Q: What does DD-r2SCAN give for Ag on Si's site in 3C-SiC (F-43m) (net spin 3 μB at charge 0 and 2 μB at charge -1) (remark: the spin is unsure; such values missed their lab check)?
A: The PL FWHM (0 K, electron capture, initial charge 0) is 0.33 eV and the spectral width of the emission at T = 0 K (h⁺ capture, initial q = -1) is 0.33 eV.

Task: estimate the hybrid DFT (HSE06) result for a substitutional S impurity at the O site (S(O)) in HZO (Pc, No. 7) (on the O site with 2 Hf + 1 Zr neighbours at a mean 2.11 Å, net spin 1 μB at charge +1 and 0 μB at charge 0) (remark: one charge is never the lowest (negative U); such values missed their lab check).
Answer: PL FWHM (0 K, electron capture, initial charge +1) 0.50 eV

Task: estimate the HISS result for a vacancy of O next to a vacancy of O in monoclinic HfO2 (P21/c) (on the O site with 3 Hf neighbours at a mean 2.08 Å and the O site with 3 Hf neighbours at a mean 2.08 Å, net spin 1 μB at charge +3 and 0 μB at charge +2) (remark: the pair isn't bound at some charges; such values missed their lab check).
Answer: PL FWHM (0 K, electron capture, initial charge +3) 0.46 eV